Computed values

Calculations on ZrNbCu2Sn4 (Cm) with r2SCAN yield a minimum distance from Zr to its nearest neighbors of 2.979 Å and a longest Zr bond length in the first coordination shell of 3.192 Å.
Calculations on ZrNbSe4 (P2/m) with r2SCAN+rVV10 yield a minimum distance from Zr to its nearest neighbors of 2.676 Å and a longest Zr bond length in the first coordination shell of 2.681 Å.